{"formula": "monoclinic Ni₃Sb₂As₂", "sg": "P2₁/c", "xc": "r2SCAN+rVV10", "formation energy [eV per atom]": -0.22}